At the DFT-PBEsol level, monoclinic PbSnLa₄O₁₀ [P2/m] (+4.5% [010] uniaxial strain, lateral dimensions fixed) shows a CBM effective mass of 0.36 m₀.
At the DFT-PBEsol level, rhombohedral Ga₅N₂PSb₂ [R3m] (P = 5 GPa) shows an electronic density of states near the Fermi level (within about 0.2 eV) of 0.272 states/eV per atom.
At the DFT-PBEsol level, CsH [Pm-3m] (+1% biaxial strain in the (111) plane) shows a mh* (harmonic average over directions) of 0.388 m₀, a strain-induced change in total energy of 0.332 meV atom⁻¹ and an average of the two in-plane principal stresses (tension taken as positive) of 0.253 GPa.
At the MS-PBEl level, CoAl6 [R-3m] (spins alternating (0001) planes) (remark: doubtful: it includes the strain energy of another functional's geometry) shows an E − E(FM start) of 22.83 meV per Co atom.